Crystal  Space group  Case  Functional  Result
rhombohedral BiSb7 (bismuth antimonide)  R3m, #160  neutral Bi_{Sb} defect (site 3 of 3), calculated in a cell of 32 atoms  PBE+D3(BJ)  calculated energy gap between occupied and unoccupied states 0.047 eV
NbWSi4  P21/m  (010) surface, 9.1 Å film  DFT (PBE)  surface energy per unit area 2.2 J/m^2